Calculated properties

According to GFN1-xTB (tight binding), Pb3CdTe4 (space group I4/mmm) has a configurational energy (Imma ordering taken as zero) of -3.718 meV atom⁻¹.